Calculated properties

Within r²SCAN+rVV10//rev-vdW-DF2, the reaction Co(acac)3(g) + 2/3 Si3H8(g) → CoSi2(s) + 3 CH3CCH(g) + 6 CO(g) + 43/6 H2(g) (acac: acetylacetonate) (remark: this method missed its lab check, putting depositions too far uphill) is found to have a reaction energy from total electronic energies of 14.91 eV, a Gibbs reaction energy at 200 °C, all gases at 1 bar each of 3.11 eV, a Gibbs reaction energy at 300 °C, all gases at 1 bar each of 1.03 eV and a Gibbs reaction energy at 400 °C, all gases at 1 bar each of -1.06 eV. Within optB88-vdW//rev-vdW-DF2, the reaction Cu(hfac)(cod)(g) + 4 O2(g) + 5/3 NH3(g) → Cu(s) + cod(g) + 5 CO2(g) + 5/6 N2(g) + 6 HF(g) (cod: 1,5-cyclooctadiene, hfac: hexafluoroacetylacetonate) (remark: this method missed its lab check, putting depositions too far uphill) is found to have a reaction energy from total electronic energies of -17.87 eV, a Gibbs reaction energy at 200 °C, all gases at 1 bar each of -22.35 eV, a Gibbs reaction energy at 300 °C, all gases at 1 bar each of -23.23 eV and a Gibbs reaction energy at 400 °C, all gases at 1 bar each of -24.12 eV. the reaction 11/3 Ni2Al3(s) + Ni(CO)4(g) → 4/3 Al2O3(s) + 25/3 NiAl(s) + 4 C(s) was studied in r²SCAN+rVV10//rev-vdW-DF2 (remark: this method missed its lab check, putting depositions too far uphill), where its reaction energy from total electronic energies equals -16.81 eV, its Gibbs reaction energy at 200 °C, all gases at 1 bar each equals -15.10 eV, its Gibbs reaction energy at 300 °C, all gases at 1 bar each equals -14.76 eV and its Gibbs reaction energy at 400 °C, all gases at 1 bar each equals -14.42 eV. the reaction 5/2 Zr(CH3)2Cp2(g) + Si2Cl6(g) + 10 H2(g) → ZrSi2(s) + 3/2 ZrCl4(g) + 15 C2H4(g) was studied in optB88-vdW//rev-vdW-DF2 (remark: this method missed its lab check, putting depositions too far uphill), where its reaction energy from total electronic energies equals 2.07 eV, its Gibbs reaction energy at 200 °C, all gases at 1 bar each equals -0.66 eV, its Gibbs reaction energy at 300 °C, all gases at 1 bar each equals -1.48 eV and its Gibbs reaction energy at 400 °C, all gases at 1 bar each equals -2.24 eV. Within RPBE//rev-vdW-DF2, the reaction Ir(acac)3(g) + 3/4 CH3OH(g) → Ir(s) + 3 Hacac(g) + 3/4 CO(g) (Hacac: acetylacetone (enol), acac: acetylacetonate) (remark: this method missed its lab check, putting depositions too far uphill) is found to have a reaction energy from total electronic energies of -0.80 eV, a Gibbs reaction energy at 200 °C, all gases at 1 bar each of -2.77 eV, a Gibbs reaction energy at 300 °C, all gases at 1 bar each of -3.13 eV and a Gibbs reaction energy at 400 °C, all gases at 1 bar each of -3.49 eV. Al(C₂H₅)₃(g) + 12 Ti(CH₃)Cl₃(g) -> Ti₃Al(s) + 9 TiCl₄(g) + 9 C₂H₂(g) + 33/2 H₂(g) was studied in rev-vdW-DF2 (remark: this method missed its lab check, putting depositions too far uphill), where its reaction energy from total electronic energies equals 26.97 eV, its Gibbs reaction energy at 200 °C, all gases at 1 bar each equals 11.97 eV, its Gibbs reaction energy at 300 °C, all gases at 1 bar each equals 9.52 eV and its Gibbs reaction energy at 400 °C, all gases at 1 bar each equals 7.04 eV. Within RPBE//rev-vdW-DF2, the reaction 2 MoOCl4(g) + 3 N2H4(g) → Mo2N(s) + 5/2 N2(g) + 8 HCl(g) + 2 H2O(g) (remark: this method missed its lab check, putting depositions too far uphill) is found to have a reaction energy from total electronic energies of -0.29 eV, a Gibbs reaction energy at 200 °C, all gases at 1 bar each of -6.22 eV, a Gibbs reaction energy at 300 °C, all gases at 1 bar each of -7.23 eV and a Gibbs reaction energy at 400 °C, all gases at 1 bar each of -8.25 eV. Within optB88-vdW//rev-vdW-DF2, the reaction Ru(dmpd)2(g) + H2(g) → Ru(s) + 2 Hdmpd(g) (Hdmpd: 2,4-dimethyl-1,3-pentadiene, dmpd: 2,4-dimethylpentadienyl) (remark: this method missed its lab check, putting depositions too far uphill) is found to have a reaction energy from total electronic energies of -1.25 eV, a Gibbs reaction energy at 200 °C, all gases at 1 bar each of -1.66 eV, a Gibbs reaction energy at 300 °C, all gases at 1 bar each of -1.78 eV and a Gibbs reaction energy at 400 °C, all gases at 1 bar each of -1.90 eV. Within r²SCAN+rVV10//rev-vdW-DF2, the reaction 3/2 [Al(N(CH3)2)3]2(g) + 2 Ni(CO)4(g) → Ni2Al3(s) + 9 CH3NCH2(g) + 8 CO(g) + 9/2 H2(g) (remark: this method missed its lab check, putting depositions too far uphill) is found to have a reaction energy from total electronic energies of 20.20 eV, a Gibbs reaction energy at 200 °C, all gases at 1 bar each of 5.28 eV, a Gibbs reaction energy at 300 °C, all gases at 1 bar each of 2.61 eV and a Gibbs reaction energy at 400 °C, all gases at 1 bar each of -0.06 eV. the reaction 4.362 W(s) + N2O(g) → 0.02128 W17O47(s) + 2 W2N(s) was studied in RPBE//rev-vdW-DF2 (remark: not checked against measurements), where its reaction energy from total electronic energies equals -3.29 eV, its Gibbs reaction energy at 200 °C, all gases at 1 bar each equals -2.45 eV, its Gibbs reaction energy at 300 °C, all gases at 1 bar each equals -2.27 eV and its Gibbs reaction energy at 400 °C, all gases at 1 bar each equals -2.09 eV. the reaction MoF6(g) + 7/2 SiH2I2(g) → MoSi2(s) + 3/2 SiF4(g) + 7 HI(g) was studied in RPBE//rev-vdW-DF2 (remark: this method missed its lab check, putting depositions too far uphill), where its reaction energy from total electronic energies equals -2.92 eV, its Gibbs reaction energy at 200 °C, all gases at 1 bar each equals -5.32 eV, its Gibbs reaction energy at 300 °C, all gases at 1 bar each equals -5.76 eV and its Gibbs reaction energy at 400 °C, all gases at 1 bar each equals -6.20 eV. the reaction 5 Mo((CH3)3CN)2(N(CH3)2)2(g) + 3 SiH4(g) → Mo5Si3(s) + 10 CH3C(CH2)CH3(g) + 20 HCN(g) + 31 H2(g) was studied in r²SCAN+rVV10//rev-vdW-DF2 (remark: this method missed its lab check, putting depositions too far uphill), where its reaction energy from total electronic energies equals 44.89 eV, its Gibbs reaction energy at 200 °C, all gases at 1 bar each equals 1.75 eV, its Gibbs reaction energy at 300 °C, all gases at 1 bar each equals -5.68 eV and its Gibbs reaction energy at 400 °C, all gases at 1 bar each equals -13.16 eV. the reaction MoCp(CO)2(NO)(g) + 7/2 O3(g) → Mo(s) + 4 CO2(g) + 3 CO(g) + 1/2 N2(g) + 5/2 H2O(g) was studied in RPBE//rev-vdW-DF2 (remark: this method missed its lab check, putting depositions too far uphill), where its reaction energy from total electronic energies equals -25.43 eV, its Gibbs reaction energy at 200 °C, all gases at 1 bar each equals -29.20 eV, its Gibbs reaction energy at 300 °C, all gases at 1 bar each equals -29.98 eV and its Gibbs reaction energy at 400 °C, all gases at 1 bar each equals -30.75 eV. the reaction Cu(P(CH3)3)(acac)(g) + [AlI3]2(g) + 2 H2(g) → CuAl(s) + Al(acac)I2(g) + P(CH3)3(g) + 4 HI(g) (acac: acetylacetonate) was studied in RPBE//rev-vdW-DF2 (remark: this method missed its lab check, putting depositions too far uphill), where its reaction energy from total electronic energies equals 1.69 eV, its Gibbs reaction energy at 200 °C, all gases at 1 bar each equals 0.21 eV, its Gibbs reaction energy at 300 °C, all gases at 1 bar each equals -0.06 eV and its Gibbs reaction energy at 400 °C, all gases at 1 bar each equals -0.32 eV. the reaction Ti(N(CH3)2)3Cp(g) + 3/2 (CH3)2NNH2(g) → TiN(s) + CpH(g) + 3/2 HN(CH3)2(g) + 3 CH3NCH2(g) + H2(g) + 1/2 NH3(g) was studied in optB88-vdW//rev-vdW-DF2 (remark: this method missed its lab check, putting depositions too far uphill), where its reaction energy from total electronic energies equals 0.74 eV, its Gibbs reaction energy at 200 °C, all gases at 1 bar each equals -3.08 eV, its Gibbs reaction energy at 300 °C, all gases at 1 bar each equals -3.76 eV and its Gibbs reaction energy at 400 °C, all gases at 1 bar each equals -4.44 eV. Within r²SCAN+rVV10//rev-vdW-DF2, the reaction 6 AlH3(N(CH3)3)(g) + WCl6(g) → W(s) + 6 AlCl(g) + 6 N(CH3)3(g) + 9 H2(g) (remark: this method missed its lab check, putting depositions too far uphill) is found to have a reaction energy from total electronic energies of 5.95 eV, a Gibbs reaction energy at 200 °C, all gases at 1 bar each of -3.68 eV, a Gibbs reaction energy at 300 °C, all gases at 1 bar each of -5.54 eV and a Gibbs reaction energy at 400 °C, all gases at 1 bar each of -7.41 eV. Within RPBE//rev-vdW-DF2, the reaction WOCl4(g) + 3 SiH3N(CH3)2(g) → WSi2(s) + SiCl4(g) + 2 CH3NCH2(g) + HCN(g) + CO(g) + 8 H2(g) (remark: this method missed its lab check, putting depositions too far uphill) is found to have a reaction energy from total electronic energies of 3.71 eV, a Gibbs reaction energy at 200 °C, all gases at 1 bar each of -2.67 eV, a Gibbs reaction energy at 300 °C, all gases at 1 bar each of -3.76 eV and a Gibbs reaction energy at 400 °C, all gases at 1 bar each of -4.86 eV. the reaction 1/2 [Cu(Me-amd)]2(g) + 7/2 [AlH(CH3)2]2(g) → CuAl2(s) + Al(Me-amd)(CH3)2(g) + 4 Al(CH3)3(g) + 7/2 H2(g) (Me-amd: N,N'-dimethylacetamidinate) was studied in r²SCAN+rVV10//rev-vdW-DF2 (remark: this method missed its lab check, putting depositions too far uphill), where its reaction energy from total electronic energies equals -0.12 eV, its Gibbs reaction energy at 200 °C, all gases at 1 bar each equals -3.47 eV, its Gibbs reaction energy at 300 °C, all gases at 1 bar each equals -4.11 eV and its Gibbs reaction energy at 400 °C, all gases at 1 bar each equals -4.75 eV. Within RPBE//rev-vdW-DF2, the reaction Rh(C2H4)2Cp(g) + 1/2 CH3OH(g) → Rh(s) + CpH(g) + 2 C2H4(g) + 1/2 HCHO(g) (remark: this method missed its lab check, putting depositions too far uphill) is found to have a reaction energy from total electronic energies of 0.54 eV, a Gibbs reaction energy at 200 °C, all gases at 1 bar each of -1.12 eV, a Gibbs reaction energy at 300 °C, all gases at 1 bar each of -1.43 eV and a Gibbs reaction energy at 400 °C, all gases at 1 bar each of -1.73 eV. Within RPBE//rev-vdW-DF2, the reaction 3 Mo((CH3)3CN)2(N(CH3)2)2(g) + 5 SiCl4(g) → Mo3Si(s) + 6 CH3C(CH2)CH3(g) + 6 CH3NCH2(g) + 4 SiCl2(g) + 3 N2(g) + 12 HCl(g) (remark: this method missed its lab check, putting depositions too far uphill) is found to have a reaction energy from total electronic energies of 20.01 eV, a Gibbs reaction energy at 200 °C, all gases at 1 bar each of 0.44 eV, a Gibbs reaction energy at 300 °C, all gases at 1 bar each of -3.13 eV and a Gibbs reaction energy at 400 °C, all gases at 1 bar each of -6.70 eV. the reaction Sc(Me-amd)3(g) + 13/2 SiCl4(g) → ScSi(s) + 11/2 SiCl2(g) + 3 C2H2(g) + 6 HCN(g) + 15 HCl(g) (Me-amd: N,N'-dimethylacetamidinate) was studied in rev-vdW-DF2 (remark: this method missed its lab check, putting depositions too far uphill), where its reaction energy from total electronic energies equals 40.31 eV, its Gibbs reaction energy at 200 °C, all gases at 1 bar each equals 21.47 eV, its Gibbs reaction energy at 300 °C, all gases at 1 bar each equals 18.08 eV and its Gibbs reaction energy at 400 °C, all gases at 1 bar each equals 14.68 eV. Within rev-vdW-DF2, the reaction Ni(dmap)2(g) + 3 SiH2Cl2(g) → NiSi(s) + Hdmap(g) + CH3N(CH3)CH2C(CH3)O(g) + 2 SiHCl3(g) + 2 H2(g) (Hdmap: 1-dimethylamino-2-propanol, dmap: 1-dimethylamino-2-propoxide) (remark: this method missed its lab check, putting depositions too far uphill) is found to have a reaction energy from total electronic energies of -1.16 eV, a Gibbs reaction energy at 200 °C, all gases at 1 bar each of -2.83 eV, a Gibbs reaction energy at 300 °C, all gases at 1 bar each of -3.15 eV and a Gibbs reaction energy at 400 °C, all gases at 1 bar each of -3.46 eV. Within r²SCAN+rVV10//rev-vdW-DF2, the reaction Ti(N(CH3)2)2Cl2(g) + 3 SiH2I2(g) → TiSi2(s) + 2 CH3NCH2(g) + SiCl2(g) + H2(g) + 6 HI(g) (remark: this method missed its lab check, putting depositions too far uphill) is found to have a reaction energy from total electronic energies of 8.93 eV, a Gibbs reaction energy at 200 °C, all gases at 1 bar each of 4.60 eV, a Gibbs reaction energy at 300 °C, all gases at 1 bar each of 3.83 eV and a Gibbs reaction energy at 400 °C, all gases at 1 bar each of 3.07 eV. the reaction HfCl4(g) + 3 SiH3CH3(g) → HfSi(s) + 2 SiCl2(g) + 3 H2(g) + 3 CH4(g) was studied in r²SCAN+rVV10//rev-vdW-DF2 (remark: this method missed its lab check, putting depositions too far uphill), where its reaction energy from total electronic energies equals 3.30 eV, its Gibbs reaction energy at 200 °C, all gases at 1 bar each equals 1.08 eV, its Gibbs reaction energy at 300 °C, all gases at 1 bar each equals 0.63 eV and its Gibbs reaction energy at 400 °C, all gases at 1 bar each equals 0.18 eV. Within RPBE//rev-vdW-DF2, the reaction Pt(CH3)3Cp(g) + 8 HCOOH(g) → Pt(s) + 16 CO(g) + 15 H2(g) (remark: this method missed its lab check, putting depositions too far uphill) is found to have a reaction energy from total electronic energies of 16.32 eV, a Gibbs reaction energy at 200 °C, all gases at 1 bar each of -1.54 eV, a Gibbs reaction energy at 300 °C, all gases at 1 bar each of -4.49 eV and a Gibbs reaction energy at 400 °C, all gases at 1 bar each of -7.46 eV. Within RPBE//rev-vdW-DF2, the reaction Ru(EtCp)2(g) + AlH3(N(CH3)3)(g) → RuAl(s) + 3/2 CH3CCH(g) + 23/4 C2H4(g) + HCN(g) (remark: this method missed its lab check, putting depositions too far uphill) is found to have a reaction energy from total electronic energies of 3.97 eV, a Gibbs reaction energy at 200 °C, all gases at 1 bar each of -1.55 eV, a Gibbs reaction energy at 300 °C, all gases at 1 bar each of -2.62 eV and a Gibbs reaction energy at 400 °C, all gases at 1 bar each of -3.68 eV. Within RPBE//rev-vdW-DF2, the reaction Ni(tmeda)Cl2(g) + 1/5 (CH3)3CNH2(g) → Ni(s) + 4/5 tmeda(g) + 7/10 C2H4(g) + 3/5 HCN(g) + 2 HCl(g) (tmeda: tetramethylethylenediamine) (remark: this method missed its lab check, putting depositions too far uphill) is found to have a reaction energy from total electronic energies of 1.84 eV, a Gibbs reaction energy at 200 °C, all gases at 1 bar each of -0.80 eV, a Gibbs reaction energy at 300 °C, all gases at 1 bar each of -1.26 eV and a Gibbs reaction energy at 400 °C, all gases at 1 bar each of -1.73 eV. Within r²SCAN+rVV10//rev-vdW-DF2, the reaction CoCp2(g) + SiCl4(g) + 3 H2(g) → CoSi(s) + 2 CpH(g) + 4 HCl(g) (remark: this method missed its lab check, putting depositions too far uphill) is found to have a reaction energy from total electronic energies of 1.85 eV, a Gibbs reaction energy at 200 °C, all gases at 1 bar each of 1.10 eV, a Gibbs reaction energy at 300 °C, all gases at 1 bar each of 0.91 eV and a Gibbs reaction energy at 400 °C, all gases at 1 bar each of 0.73 eV. Within RPBE//rev-vdW-DF2, TaBr₅(g) + (5/3) (CH₃)₃CNH₂(g) ⟶ TaN(s) + (5/3) CH₃C(CH₂)CH₃(g) + (1/3) N₂(g) + 5 HBr(g) (remark: this method missed its lab check, putting depositions too far uphill) is found to have a reaction energy from total electronic energies of 3.67 eV, a Gibbs reaction energy at 200 °C, all gases at 1 bar each of 0.09 eV, a Gibbs reaction energy at 300 °C, all gases at 1 bar each of -0.51 eV and a Gibbs reaction energy at 400 °C, all gases at 1 bar each of -1.10 eV. Within RPBE//rev-vdW-DF2, the reaction Ni2Al3(s) + Ni(CH2CHCH2)Cp(g) → 3 NiAl(s) + 11/2 C(s) + 5/2 CH4(g) (remark: this method missed its lab check, putting depositions too far uphill) is found to have a reaction energy from total electronic energies of -4.42 eV, a Gibbs reaction energy at 200 °C, all gases at 1 bar each of -5.21 eV, a Gibbs reaction energy at 300 °C, all gases at 1 bar each of -5.36 eV and a Gibbs reaction energy at 400 °C, all gases at 1 bar each of -5.50 eV. Within rev-vdW-DF2, the net deposition reaction TiCl₄ (g) + 3 SiH₃CH₃ (g) -> TiSi (s) + 2 SiCl₂ (g) + 3 H₂ (g) + 3 CH₄ (g) (remark: this method missed its lab check, putting depositions too far uphill) is found to have a reaction energy from total electronic energies of 1.91 eV, a Gibbs reaction energy at 200 °C, all gases at 1 bar each of -0.34 eV, a Gibbs reaction energy at 300 °C, all gases at 1 bar each of -0.80 eV and a Gibbs reaction energy at 400 °C, all gases at 1 bar each of -1.26 eV.